Calculated properties

We ran r2SCAN+rVV10 + transition-state theory with a kT/h prefactor on an O vacancy near the SiO₂/4H-SiC interface on the polar basal-plane faces (3.1 Å into the amorphous SiO2 from interface 1, the Si face, (0001), of 4H-SiC against SiO2, total charge 0, reaction: Si-Si + H2 → Si-H + H-Si) (remark: one path at one site in one model; not checked against measurements) and found that its log10 of the zero-point-energy-corrected forward reaction frequency in Hz (s⁻¹) at 125 °C is -7.1, its log10 of the zero-point-energy-corrected forward reaction frequency in Hz (s⁻¹) at 400 °C is 1.3, its log10 of the ZPE-corrected reverse rate constant in s⁻¹ at 125 °C is -16.7 and its log10 of the ZPE-corrected reverse rate constant in s⁻¹ at 400 °C is -4.4. When dangling bond on a silicon atom with two Si and one O nearest neighbors, in the vicinity of the SiO₂/Si(001) interface (1.2 Å into the Si from interface 1, total charge 0, reaction: Si-H + HF → Si-F + H2) is calculated with r2SCAN + transition-state theory with a kT/h prefactor (remark: one path at one site in one model; the reactants have a lower arrangement; not checked against measurements), the log10 of the zero-point-energy-corrected forward reaction frequency in Hz (s⁻¹) at 125 °C is 1.6 and the log10 of the zero-point-energy-corrected forward reaction frequency in Hz (s⁻¹) at 400 °C is 6.5.